r2SCAN meta-GGA gives monoclinic Cu2Nb8O21 [C2/m] a calculated density of 5.87 g/cc, a formation energy ΔE_cp relative to the most competing phases of 12 meV per atom and an energy of cohesion of 6.48 eV atom⁻¹. r2SCANh predicts that rhombohedral Ca12Bi7Ge12SbO48 [R-3] has a V/N of 13.5 Å^3/atom. r2SCAN+rVV10 gives monoclinic Sr3MgSi2O8 [C2/c] a calculated density of 4.42 g/cc, a formation energy ΔE_cp relative to the most competing phases of -14 meV per atom and an energy of cohesion of 6.18 eV atom⁻¹. the study of adsorption in HSE06+D4 (starting from r2SCAN's structures) predicts that monoclinic Hf2CuGe2(001) [C2/m] has a hydrogen adsorption energy E_ads at the HSE06-D4 level of -0.616 eV. the study of a defect (r2SCAN+rVV10, against HSE06's band edges) predicts that N incorporated on the S sublattice (N_S) in trigonal MoSeS [P-3m1] has a ΔH_f of the defect at E_F = E_VBM + E_g/2 in its most favorable growth limit of 1.15 eV. the study of a defect (r2SCAN+rVV10, against HSE06's band edges) predicts that N incorporated on the Se sublattice (N_Se) in monoclinic HgZn2Se3 [Cc] has a ΔH_f of the defect at E_F = E_VBM + E_g/2 in its most favorable growth limit of 3.14 eV and a mid-gap defect formation energy minimised over sites and allowed chemical potentials of 3.14 eV. HSE06+D3 gives cubic Nd3Au3Sb4 [I-43d] a formation energy per atom of -1.07 eV atom⁻¹. r2SCAN+rVV10 gives InCrCl6 [C2] a formation energy per atom of -1.52 eV atom⁻¹. r2SCAN meta-GGA gives monoclinic Sc5NbN6 [C2/m] a magnetic moment per atom of 0.00 Bohr magnetons per atom. GGA-PBEsol predicts that the (111) surface of ScGe2 [Cmcm] has a WF of 4.12 eV. HSE06 hybrid DFT predicts that tetragonal LiCuAl2Te4 [I-4] has a theoretical direct band gap of 2.63 eV and a theoretical band gap including spin-orbit coupling of 2.40 eV. r2SCAN meta-GGA predicts that monoclinic Ho2Ir2Si [C2/c] has a minimum anti-site pair energy of 1.10 eV. r2SCAN+rVV10 predicts that monoclinic Tb5SiSe5 [C2/m] has a calculated density of 7.02 g/cc, a formation energy ΔE_cp relative to the most competing phases of -13 meV per atom and a DOS at the Fermi level of 0.19 per eV per atom. r2SCAN meta-GGA gives PtCdSi [Pnma] a V/N of 16.8 Å^3/atom. r2SCAN+rVV10 predicts that SrYPd2 [P4/mmm] has a magnetic moment per atom of 0.00 Bohr magnetons per atom. r2SCAN meta-GGA predicts that Ca2MgGe2 [C2/m] has a magnetic moment per atom of 0.00 Bohr magnetons per atom. r2SCAN meta-GGA gives tetragonal HfTa2N(110) [P4/nmm] a WF of 4.03 eV. learned potential, on a structure that it relaxed and DFT didn't gives the (0001) surface of Ta2AlC MAX phase [P63/mmc] a CO adsorption energy from a machine learning potential (structure relaxed with that potential, not DFT) of -2.23 eV. r2SCAN meta-GGA predicts that the (010) surface of Mn3As [Cmcm] has a DFT-r2SCAN adsorption energy of atomic oxygen of 1.13 eV. r2SCAN meta-GGA predicts that monoclinic SrAlF5 [P2_1/c] has an elongation of the equilibrium crystal shape of 1.3, an equilibrium crystal shape (ECS) flatness of 1.27, a fraction of the Wulff shape covered by the predominant {hkl} family of 41 %, a weighted surface energy of the Wulff shape of 0.489 J/m2, a 5 nm particle formation energy of -3.999 eV atom⁻¹ and an equilibrium crystal shape (ECS) sphericity Ψ of 0.81. r2SCAN+U gives Fe2O(PO4) [C2/c] a theoretical direct band gap of 0.60 eV. r2SCAN+rVV10 gives hexagonal Bi3OTe3 [P6_3/m] a magnetic moment per atom of 0.00 Bohr magnetons per atom. r2SCAN+rVV10 gives monoclinic Cu2GeSeS2(13-1) [Cc] (remark: may be polar) a surface energy of 0.60 J/m2. r2SCAN meta-GGA predicts that LiCaBi [Pnma] has a formation energy per atom of -0.97 eV atom⁻¹. r2SCAN meta-GGA predicts that hexagonal Zr5Pb3(10-12) [P6_3/mcm] has a surface energy of 1.37 J/m2. r2SCAN meta-GGA predicts that trigonal CdRe2O8 [P-3m1] has a calculated density of 5.09 g/cc, a formation energy ΔE_cp relative to the most competing phases of -142 meV per atom and an energy of cohesion of 5.25 eV atom⁻¹. Experimentally, CdRe2O8 (phase not stated) has a density of 5.99 g/cm³. HSE06 hybrid DFT predicts that triclinic NbSi23O48 [P1] has a theoretical electronic band gap of 2.78 eV. RPBE gives tetragonal Mn3Co4Ga(001) [I4/mmm] an E_ads(N) from RPBE of -1.07 eV. HSEsol predicts that rhombohedral Sr3Nb2O8 [R-3m] has a formation energy per atom of -3.02 eV atom⁻¹. r2SCAN meta-GGA predicts that NiPt7 [Fm-3m] has a calculated density of 19.90 g/cc and an energy of cohesion of 5.60 eV atom⁻¹. HSEsol predicts that MgCd2Te3 [Cc] has a theoretical direct band gap of 2.07 eV, a theoretical band gap including spin-orbit coupling of 1.78 eV, a calculated density of 5.19 g/cc and a formation energy ΔE_cp relative to the most competing phases of 2 meV per atom. r2SCAN meta-GGA predicts that cubic ThRh3B [Pm-3m] has a magnetic moment per atom of 0.00 Bohr magnetons per atom.